Calculated properties

[r2SCAN+rVV10] 4H-SiC(0001), with one H on each top Si atom, after replacing 3.1 H per nm² by F, removal of one surface atom as SiF(g), 0.98 nm² surface cell (remark: not checked against measurements; an upper bound; on the hexagonally stacked one of this polytype's two terraces): removal energy of the most easily removed site found, with surface species providing any ligands = 9.68 eV
[ωB97M-V//PBE0-D3(BJ)] gas-phase reaction Al(acac)(CH3)2 → Al(CH3C(O)CHC(CH2)O)(CH3) + CH4, acac: acetylacetonate (remark: this method missed its lab check on main-group barriers): ΔH‡ at 298 K for one step = 223.3 kJ/mol
[RPBE + dilute-defect thermodynamics with r2SCAN vibrations] Zr4Al3 in P6/mmm, hexagonal, Zr self-interstitial, lowest-energy non-dumbbell interstitial found, in an open site (remark: not checked against measurements): log10 c_eq (per lattice site) at 400 °C, stoichiometric composition = -33.2, log10 of the equilibrium defect site fraction (per lattice site) at 400 °C, 0.2 at.% Al excess = -36.1, log10 of the equilibrium defect site fraction (per lattice site) at 400 °C, 0.2 at.% Zr excess = -30.2
[GGA-PBEsol] AlN (wurtzite), Zn content 16.7% and Zr content 16.7% of cation sites, (0001)-oriented film at -3% biaxial strain, single Al32Zn8Zr8N48 special quasirandom structure (remark: not checked against measurements): static dielectric constant perpendicular to c at fixed strain = 10.65, static dielectric constant along c at fixed strain = 13.56